Simulation summary

| Crystal | System | Method | Remark | IS energy vs. isolated neutral passivated site + HCl(g) [eV] | Saddle-point energy measured from the neutral passivated site and a gas-phase HCl molecule at infinite separation [eV] | Reaction energy for infinitely separated reactants and products [eV] |
|---|---|---|---|---|---|---|
| near-interface Si dangling bond backed by three O, SiO2 on Si0.5Ge0.5(001) strained to Si | 3.6 Å into the amorphous SiO2 from interface 2, total charge 0, reaction: Si-H + HCl → Si-Cl + H2 | r2SCAN | one path at one site in one model; not checked against measurements | -0.08 | 1.50 | -0.87 |